Computed values

- LaZr2CoIr [Cmcm]: MACE-MPA-0 (machine-learned potential) Voigt–Reuss–Hill shear modulus 21.03 GPa, Hill-averaged Young's modulus 59.03 GPa, VRH Poisson's ratio 0.403, longitudinal sound velocity v_l (polycrystalline) 3.853 km s⁻¹, polycrystalline transverse sound velocity 1.551 km s⁻¹, Θ_D (elastic) 187.3 K
- ZnHgBeTe3 [Imm2]: PET-OMat-S (machine-learned potential) Voigt–Reuss–Hill shear modulus 22.27 GPa, Hill-averaged Young's modulus 57.06 GPa, VRH Poisson's ratio 0.281, longitudinal sound velocity v_l (polycrystalline) 3.431 km s⁻¹, polycrystalline transverse sound velocity 1.894 km s⁻¹, Θ_D (elastic) 203.8 K
- PbAlPt [F-43m]: PET-OMAD-S (machine-learned potential) Voigt–Reuss–Hill shear modulus 14.35 GPa, Hill-averaged Young's modulus 41.22 GPa, elastic stiffness c11 127.7 GPa, elastic stiffness c12 96.93 GPa, elastic stiffness c44 13.70 GPa, VRH Poisson's ratio 0.436
- Zn2PSe4 [I-42m]: SevenNet-l3i5 (machine-learned potential) Voigt–Reuss–Hill shear modulus 11.81 GPa, Hill-averaged Young's modulus 31.77 GPa, elastic stiffness c11 53.27 GPa, elastic stiffness c12 21.06 GPa, elastic stiffness c13 29.34 GPa, elastic stiffness c33 41.35 GPa
- InAuZr [F-43m]: DFT-r2SCAN Voigt–Reuss–Hill shear modulus 55.61 GPa, Hill-averaged Young's modulus 144.3 GPa, elastic stiffness c11 178.2 GPa, elastic stiffness c12 89.11 GPa, elastic stiffness c44 64.52 GPa
- Ca2SCl2 [P-3m1]: PET-OMAD-S+D3(BJ) (machine-learned potential) Voigt–Reuss–Hill shear modulus 18.05 GPa, Hill-averaged Young's modulus 45.40 GPa, elastic stiffness c11 72.48 GPa, elastic stiffness c12 22.82 GPa, elastic stiffness c13 19.11 GPa, elastic stiffness c33 34.15 GPa
- Mo2CSi [Pmn21]: MACE-MPA-0 (machine-learned potential) Voigt–Reuss–Hill shear modulus 83.19 GPa, Hill-averaged Young's modulus 223.2 GPa, VRH Poisson's ratio 0.341, longitudinal sound velocity v_l (polycrystalline) 6.714 km s⁻¹, polycrystalline transverse sound velocity 3.295 km s⁻¹, Θ_D (elastic) 473.8 K
- CdPb3SeTe3 [Amm2]: DFT (LDA) Voigt–Reuss–Hill shear modulus 18.16 GPa, Hill-averaged Young's modulus 46.22 GPa, VRH Poisson's ratio 0.273, longitudinal sound velocity v_l (polycrystalline) 2.662 km s⁻¹, polycrystalline transverse sound velocity 1.488 km s⁻¹, Θ_D (elastic) 158.3 K
- Al2Se2S [Cm]: rVV10 Voigt–Reuss–Hill shear modulus 21.31 GPa, Hill-averaged Young's modulus 54.30 GPa, highest zone-center phonon frequency of the computed cell 473.6 cm-1, mixing energy relative to Al2Se3 and Al2S3 in the P3m1 structure 6.228 meV atom⁻¹, VRH Poisson's ratio 0.274
- GeSi5C6 [C222]: DFT-r2SCAN Voigt–Reuss–Hill shear modulus 196.2 GPa, Hill-averaged Young's modulus 454.2 GPa, VRH Poisson's ratio 0.157, theoretical Vickers hardness (H_v, empirical model) 29.63 GPa, longitudinal sound velocity v_l (polycrystalline) 11.38 km s⁻¹
- Cd2ZnRh6Ba3 [C2/m]: PET-OMat-S (machine-learned potential) Voigt–Reuss–Hill shear modulus 20.63 GPa, Hill-averaged Young's modulus 55.40 GPa, highest zone-center phonon frequency of the computed cell 210.8 cm-1, mixing energy relative to BaRh2Zn and BaRh2Cd in the R-3m structure 6.116 meV atom⁻¹, VRH Poisson's ratio 0.342, longitudinal sound velocity v_l (polycrystalline) 3.493 km s⁻¹
- PtRuLa2Si6 [Amm2]: PET-OMat-S (machine-learned potential) Voigt–Reuss–Hill shear modulus 57.23 GPa, Hill-averaged Young's modulus 146.8 GPa, highest zone-center phonon frequency of the computed cell 405.0 cm-1, mixing energy relative to LaPtSi3 and LaRuSi3 in the I4mm structure -17.32 meV atom⁻¹, VRH Poisson's ratio 0.283, longitudinal sound velocity v_l (polycrystalline) 5.304 km s⁻¹